Compound; Symmetry; Case; Method; Result
HfVAl; Amm2; -; r²SCAN; formation energy -0.32 eV/atom
Hf₄IrAu; P4/mmm; -; r²SCAN; "interband ε2 (0.5 eV) 44; interband ε2 (0.75 eV) 47; interband ε2 (1 eV) 37; interband ε2 (1.25 eV) 25; interband ε2 (1.5 eV) 27; interband ε2 (2 eV) 20"
YFe₇Co₅; Imm2; -; r²SCAN; "nearest neighbours (Co–Co) 2.34 Å; nearest neighbours (Fe–Fe) 2.36 Å; nearest neighbours (Fe–Co) 2.42 Å; nearest neighbours (Y–Fe) 3.02 Å"
Y₆IrI₁₀; P1̄; -; r²SCAN+rVV10; "elastic constant (C44) 13.5 GPa; elastic constant (C55) 13.2 GPa; elastic constant (C66) 13.2 GPa; elastic constant (C14) 0.4 GPa; elastic constant (C15) 0.1 GPa; elastic constant (C16) -0.7 GPa"
YNbRu₂; Fm3̄m; -; r²SCAN; "interband ε2 (0.5 eV) 105; interband ε2 (0.75 eV) 59; interband ε2 (1 eV) 38; interband ε2 (1.25 eV) 38; interband ε2 (1.5 eV) 43; interband ε2 (2 eV) 23"
RaFe₂S₃; Amm2; -; r²SCAN; electron effective mass 33.00 m_e
Pt₅In; C2/m; -; r²SCAN; "shear modulus 56.8 GPa; Young's modulus 158 GPa; Poisson ratio 0.39; density 19 g/cm³; hydrostatic bulk modulus 233 GPa; universal anisotropy index 0.38"
KCdInBr₆; P3̄1c; -; r²SCAN+rVV10; "energy above hull 20 meV/atom; cohesive energy 2.76 eV/atom; density 4.15 g/cm³"
Ca₃Ce₂HfP₆; C2/m; -; r²SCAN; formation energy -1.49 eV/atom
Pt₂B; Fddd; -; r²SCAN; "electrons per atom (filled shells, Pt 5d) 8.8; band centre from the Fermi level (filled shells, Pt 5d) -4.07 eV; electrons per atom (filled shells, B 2p) 2.5; band centre from the Fermi level (filled shells, B 2p) -5.63 eV"
Sr₈Pd₂In; C2/m; -; r²SCAN; formation energy -0.30 eV/atom
La3Zn3Ge2SbO14; P321; -; r²SCAN; "electrons per atom (filled shells, Ge 4s) 0.5; band centre from the valence band top (filled shells, Ge 4s) -6.96 eV; electrons per atom (filled shells, Ge 4p) 1.0; band centre from the valence band top (filled shells, Ge 4p) -4.08 eV; electrons per atom (filled shells, Sb 5s) 0.7; band centre from the valence band top (filled shells, Sb 5s) -7.50 eV"
Sr₂B₂S₅; P1; -; r²SCAN+rVV10; distance to the next valence band 0.22 eV
SrCaGa₂Sn₂; P6₃/mmc; 119Sn Mössbauer spectrum; r²SCAN; "isomer shift against CaSnO3 or SnO2 (Sn) 1.90 mm/s; quadrupole splitting (Sn) 0.43 mm/s; field gradient Vzz (Sn) -5.23 ×10²¹ V/m²; field gradient's asymmetry (Sn) 0.00"
Sc₃Fe₂Ge₄; P1̄; -; r²SCAN; "electrons per atom (filled shells, Ge 4p) 3.2; band centre from the Fermi level (filled shells, Ge 4p) -3.25 eV"
ZrTiSb2; P21; -; r²SCAN; resistivity times mean free path along worst axis 19.2 ×10⁻¹⁶ Ω m²
BiPdTeO6; P-31c; -; r²SCAN; sizes of spin moments (with spin-orbit coupling, Pd) 0.55 μB
BaDy₂MnO₅; Pnma; -; r²SCAN+U; formation energy -3.32 eV/atom
PdF2; P21/c; -; HSE; "calculated least direct gap 2.73 eV; calculated band gap with spin-orbit coupling 2.59 eV"
CdPdNpO₆; P3̄1c; -; r²SCAN; "electron mass (in the ab plane) 5.2 m_e; electron mass (along c) 7.1 m_e"
Ca₃LaZn₄; P4/mmm; -; r²SCAN; "plasma frequency 4.16 eV; rms Fermi velocity 5.21 ×10⁵ m/s; resistivity times mean free path 15.9 ×10⁻¹⁶ Ω m²; lowest plasma frequency 3.06 eV; highest plasma frequency 4.62 eV; resistivity times mean free path along best axis 13.0 ×10⁻¹⁶ Ω m²"
C5H16Cl2MgO9P2; P-1; -; r²SCAN+rVV10; formation energy -0.99 eV/atom
Sc₁₂MgCo₅; Immm; -; r²SCAN; electrons outside the atoms per formula unit 1.17
Ba2TiS4; P21/m; -; r²SCAN+rVV10; "elastic constant (C44) 18.7 GPa; elastic constant (C55) 24.1 GPa; elastic constant (C66) 11.5 GPa; elastic constant (C15) -17.5 GPa; elastic constant (C25) -2.1 GPa; elastic constant (C35) 2.8 GPa"